Calculated properties

| crystal | space group | case | theory | remark | result |
|---|---|---|---|---|---|
| amorphous mixed oxide of indium, gallium and zinc in the atomic proportions 1:2:1 | - | O atom (bonded to 1 In, 1 Ga and 2 Zn at 1.81 to 2.24 Å), quenched sample no. 5, free of defects | r²SCAN | such values missed their lab check; a learned potential made the glass | ¹⁷O quadrupole coupling constant (C_Q) 2.00 MHz; asymmetry parameter of the nuclear quadrupole interaction 0.32 |
| rutile germanium dioxide | P4$_2$/mnm | vanadium substituting for germanium, charge -1, spin 1, about D2h symmetry, nucleus: Ge with 6 O at 1.84 to 1.92 Å, 3.44 Å from the atom with the most spin, mean of 4 alike | HSE | the isotropic part lacks core polarization | a$_{iso}$(⁷³Ge) -3.57 MHz; anisotropic ⁷³Ge hyperfine coupling constant b (A∥ = a + 2b) -0.16 MHz |
| CHCCCHCO_ads on iridium (100) | - | - | rev-vdW-DF2 | this method missed its lab check | formation energy relative to CH$_4$(g), H$_2$O(g) and H$_2$(g) 5.41 eV |
| W on Ga's site with added H near the interface of amorphous HfO2 on amorphous InGaZnO4 | - | 1.4 Å into the amorphous InGaZnO4 from interface 1 | HISS | one site in one model; one charge is only metastable; the glass itself may hold the carrier; includes a wider rearrangement of the stack; not checked against measurements | (+2/+1) charge transition level above the a-InGaZnO$_4$ VBM 4.35 eV; (+2/0) charge transition level above the a-InGaZnO$_4$ VBM 4.21 eV |